- NaCa2GaCl6 (space group R3): r2SCAN+rVV10 shifted to the HSE06 gap ordinary refractive index at 589 nm 1.79, n (E ∥ c, λ = 589 nm) 1.77
- Ti6InC (space group R-3): DFT-r2SCAN C11 210 GPa, C12 79.0 GPa, C13 79.6 GPa, C33 233 GPa, C44 63.0 GPa, C14 8.0 GPa